- Ni₂MnFe (Pmm2, no. 25): HSE06 computed VBM–CBM gap 0.00 eV
- rutile SnO2 (P42/mnm), -2.25% biaxial strain in the (100) plane: HSE06 computed VBM–CBM gap 3.20 eV; vs observed: unstrained SnO2 (P42/mnm): band gap = 3.6 eV (bulk)